Simulation summary

W5Li7O16 (P1, triclinic)
functional: Meep, on r²SCAN+U with the gap of HSE06
wire-grid extinction ratio at 365 nm: 3.7 dB
wire-grid transmittance at 365 nm: 88 %

K3SbS4 (I-43m, cubic)
functional: HSE
calculated band gap: 3.37 eV

Ga2GeO5 (Pnnm, orthorhombic)
functional: HSE
formation energy: -1.87 eV/atom

SnAl3O6 (R-3, rhombohedral)
functional: r²SCAN
formation energy: -2.46 eV/atom

Al2GaC (P63/mmc, hexagonal)
functional: G0W0@r²SCAN
lifetime of electrons at 2 eV by G0W0: 17.6 fs
inelastic mean free path of electrons at 2 eV by G0W0: 21.1 nm
inelastic mean free path of electrons at 5 eV by G0W0: 3.3 nm
lifetime of holes at 2 eV by G0W0: 7.9 fs
inelastic mean free path of holes at 2 eV by G0W0: 5.9 nm

CuNd2KS4 (Cmcm, orthorhombic)
functional: HSE06 with independent particles
electronic permittivity by independent particles on HSE06's bands: 5.40
absorption coefficient at 248 nm on HSE06's bands: 57.12 per μm

Ga2Mg2S5 (P-3m1, trigonal)
functional: r²SCAN+rVV10
lattice thermal conductivity in its best direction at 300 K by the Boltzmann equation in r2SCAN: 14.17 W/(m K)

In3Pd2La3 (P-62m, hexagonal)
functional: r²SCAN
net magnetic moment: 0.00 μB/atom

NaCl-type ZrAs, (1 0 0) surface plane
functional: r²SCAN
work function: 3.75 eV

monoclinic Mo2ZrO8 (C2/c, monoclinic)
functional: r²SCAN+rVV10
formation energy: -2.57 eV/atom

Zn4CdSe4S (I-4, tetragonal), temperature: 600, bands: hse06, carriers: electrons, doping: 19
functional: strained cells' levels (r²SCAN, without spin-orbit coupling)
electrons' deformation potential: 5.9 eV

orthorhombic Ba2SiO4 (Pnma), temperature: 300
functional: HSE
lattice thermal conductivity along c at 300 K by the Boltzmann equation in HSE06: 0.80 W/(m K)

ScTaRu2 (Fm-3m), gap: HSE06, wavelength: 365, period: 100, width: 30, height: 200
functional: r²SCAN, with independent particles
film's refractive index n at 365 nm: 3.74
film's extinction coefficient k at 365 nm: 2.96

Zr2Se3 (C2/m, monoclinic)
functional: r²SCAN
calculated band gap: 0.00 eV

CaRbSb (P4/nmm, tetragonal)
functional: r²SCAN
electronic permittivity by r2SCAN: 5.40

Ba3Mo2O8 (C2)
functional: r²SCAN+U with independent particles and r²SCAN+U's gap, where absorption reaches 1 per μm
remark: by direct transitions alone, 0.12 eV above the indirect gap
photon energy at which absorption reaches 1 per μm: 1.68 eV